First-principles data

* Ca3Mo2O7 in Cmc21: DFT (r2SCAN) modulus of elasticity in shear 67 GPa, modulus of elasticity 177 GPa